Computed values

When the reaction [Al(N(CH3)2)3]2(g) + 1/2 [NiCl2]2(g) → Ni(s) + 2 Al(N(CH3)2)2Cl(g) + 2 CH3NCH2(g) + H2(g) is calculated with rev-vdW-DF2 (remark: this method missed its lab check, putting depositions too far uphill), the reaction energy without zero-point or thermal corrections is 1.64 eV, the ΔG_rxn (200 °C, each gas at 1 bar) is -1.48 eV, the ΔG_rxn (300 °C, each gas at 1 bar) is -2.05 eV and the ΔG_rxn (400 °C, each gas at 1 bar) is -2.61 eV.
We ran optB88-vdW//rev-vdW-DF2 on the reaction MoF6(g) + 7 Si2Cl6(g) → MoSi2(s) + 21/2 SiCl4(g) + 3/2 SiF4(g) (remark: this method missed its lab check, putting depositions too far uphill) and found that its reaction energy without zero-point or thermal corrections is -7.35 eV, its ΔG_rxn (200 °C, each gas at 1 bar) is -9.47 eV, its ΔG_rxn (300 °C, each gas at 1 bar) is -9.85 eV and its ΔG_rxn (400 °C, each gas at 1 bar) is -10.22 eV.
When the reaction Pt(CH2CHCH2)2(g) → Pt(s) + 7/4 CH2CCH2(g) + 3/4 CH4(g) is calculated with RPBE//rev-vdW-DF2 (remark: this method missed its lab check, putting depositions too far uphill), the reaction energy without zero-point or thermal corrections is 0.70 eV, the ΔG_rxn (200 °C, each gas at 1 bar) is -0.65 eV, the ΔG_rxn (300 °C, each gas at 1 bar) is -0.89 eV and the ΔG_rxn (400 °C, each gas at 1 bar) is -1.14 eV.
We ran RPBE//rev-vdW-DF2 on the reaction Ru(CH2CHCHCH2)(PhEt)(g) + 8 N2O(g) → Ru(s) + PhEt(g) + 4 CO2(g) + 3 H2(g) + 8 N2(g) (PhEt: ethylbenzene) (remark: this method missed its lab check, putting depositions too far uphill) and found that its reaction energy without zero-point or thermal corrections is -20.11 eV, its ΔG_rxn (200 °C, each gas at 1 bar) is -25.71 eV, its ΔG_rxn (300 °C, each gas at 1 bar) is -26.69 eV and its ΔG_rxn (400 °C, each gas at 1 bar) is -27.70 eV.